Computed values

| compound | space group | system | functional | remark | a$_{iso}$(¹⁷O) [MHz] | ¹⁷O anisotropic hfi parameter (A∥ − a)/2 [MHz] | ¹⁷O nuclear quadrupole coupling e²Qq/h [MHz] | spin-up minus spin-down electron count in the atom's Voronoi cell [electrons] |
|---|---|---|---|---|---|---|---|---|
| monoclinic hafnium(IV) oxide | P2$_1$/c | C$_{O}$–Sc$_{Hf}$, charge +1, spin 1, on the O site with 3 Hf at a mean 2.08 Å, about C1 symmetry, nucleus: O with 4 Hf at 2.16 to 2.29 Å, 2.65 Å from the atom with the most spin | PBEsol on HSE06 geometries | the ground state is unsure | -4.67 | -2.17 | -0.79 | 0.033 |